DFT results

Crystal & Space group & System & Functional & Si–As nearest-neighbour bond length for charge +1 [Å] & off-centre displacement of the Si atom at charge +1 [Å] \\
\hline
Al$_8$As$_7$Sb & F$\bar{4}$3m, #216 & Si$_{Al}$ center, ordered alloy, 16e Wyckoff site, mixed As3Sb1 coordination shell, average bond length 2.49 Å & DD-RSH-CAM & 2.39 & 0.02 \\